Task: estimate the r²SCAN result for BiO(NO₃) (Aem2).
Answer: formation energy -0.71 eV per atom